At the r2SCAN level, CoFeRh4S8 in F-43m shows an electron density-of-states effective mass of 2.3 m_0, a conduction-band effective DOS at 300 K of 8.7e+19 cm⁻³, an energy separation to the next conduction band of the same spin of 0.00 eV, an E_CBM(opposite spin) − E_CBM of 0.06 eV, a hole eff. mass of 1.5 m_0 and a hole DOS effective mass of 3.2 m_0. At the r2SCAN level, Ba2BiPdO6 in C2/m shows an electron density-of-states effective mass of 6.6 m_0, a conduction-band effective DOS at 300 K of 4.3e+20 cm⁻³, an energy separation to the next conduction band of the same spin of 1.25 eV, a hole eff. mass of 3.1 m_0, a hole DOS effective mass of 6.1 m_0 and a NV (300 K) of 3.8e+20 cm⁻³. At the r2SCAN level, NbCa7Si2N9 in P21/m shows an electron density-of-states effective mass of 0.93 m_0, a conduction-band effective DOS at 300 K of 2.2e+19 cm⁻³, an energy difference between the first and second conduction bands of 0.44 eV, a hole eff. mass of 1.3 m_0, a hole DOS effective mass of 2.8 m_0 and a NV (300 K) of 1.2e+20 cm⁻³. At the r2SCAN level, CaTa2O(P4O13)(P2O7) in C2/m shows an electron density-of-states effective mass of 4.7 m_0, a conduction-band effective DOS at 300 K of 2.5e+20 cm⁻³, an energy difference between the first and second conduction bands of 0.38 eV, a hole eff. mass of 4.7 m_0, a hole DOS effective mass of 8.5 m_0 and a NV (300 K) of 6.2e+20 cm⁻³. At the r2SCAN level, CdSO3 in P21/c shows an electron density-of-states effective mass of 1.4 m_0, a conduction-band effective DOS at 300 K of 4.3e+19 cm⁻³, an energy difference between the first and second conduction bands of 0.68 eV, a hole eff. mass of 1.6 m_0, a hole DOS effective mass of 1.6 m_0 and a NV (300 K) of 4.9e+19 cm⁻³. At the r²SCAN+rVV10 level, Sn3I4Br2 in P-3m1 shows an electron density-of-states effective mass of 0.63 m_0, a conduction-band effective DOS at 300 K of 1.3e+19 cm⁻³, an energy difference between the first and second conduction bands of 0.11 eV, a hole eff. mass of 3.3 m_0, a hole DOS effective mass of 6.7 m_0 and a NV (300 K) of 4.3e+20 cm⁻³. According to r²SCAN+rVV10, C20H11N3 in P-1 has an electron density-of-states effective mass of 5.3 m_0, a conduction-band effective DOS at 300 K of 3.1e+20 cm⁻³, an energy difference between the first and second conduction bands of 0.21 eV, a hole eff. mass of 5.8 m_0, a hole DOS effective mass of 4.7 m_0 and a NV (300 K) of 2.6e+20 cm⁻³. According to r²SCAN+U, VScZnO4 in C2/m has an electron density-of-states effective mass of 2.1 m_0, a conduction-band effective DOS at 300 K of 7.6e+19 cm⁻³, an energy separation to the next conduction band of the same spin of 0.03 eV, a hole eff. mass of 6.8 m_0, a hole DOS effective mass of 7.8 m_0 and a NV (300 K) of 5.5e+20 cm⁻³. According to r2SCAN, AlMg30CuO32 in P4/mmm has an electron density-of-states effective mass of 0.38 m_0, a conduction-band effective DOS at 300 K of 5.9e+18 cm⁻³, an energy difference between the first and second conduction bands of 2.24 eV, a hole DOS effective mass of 15 m_0, a NV (300 K) of 1.5e+21 cm⁻³ and an energy offset between the first and second valence bands of 0.60 eV. According to r²SCAN+rVV10, Eu2(C4O4)2(C2O4)·4H2O in P21/c has an electron density-of-states effective mass of 9.6 m_0, a conduction-band effective DOS at 300 K of 7.5e+20 cm⁻³, an energy separation to the next conduction band of the same spin of 0.00 eV, an E_CBM(opposite spin) − E_CBM of 3.16 eV, a hole eff. mass of 14 m_0 and a hole DOS effective mass of 9.4 m_0. According to r²SCAN+U+rVV10, FeCO7S in P-1 has an electron density-of-states effective mass of 26 m_0, a conduction-band effective DOS at 300 K of 3.3e+21 cm⁻³, an energy separation to the next conduction band of the same spin of 0.00 eV, a hole eff. mass of 22 m_0, an in-plane hole mass of 20 m_0 and a hole DOS effective mass of 13 m_0. At the r²SCAN+rVV10 level, SbTeCl in P3m1 shows an electron density-of-states effective mass of 0.23 m_0, a conduction-band effective DOS at 300 K of 2.8e+18 cm⁻³, an energy difference between the first and second conduction bands of 0.70 eV, a hole eff. mass of 0.71 m_0, a hole DOS effective mass of 0.81 m_0 and a NV (300 K) of 1.8e+19 cm⁻³.